Simulation summary

crystal & case & functional & remark & ΔE_TS relative to a lone neutral passivated DB and NH3 gas [eV] \\
\hline
near-interface Si dangling-bond defect backed by one N and two C at nitrided SiO$_2$ on 4H-SiC(11$\bar{2}$0) & 0.6 Å into the 4H-SiC from interface 1, total charge 0, reaction: Si-H + NH3 → Si-NH2 + H2 & HISS & one path at one site in one model; the bonds that change differ from those named; not checked against measurements & 1.79 \\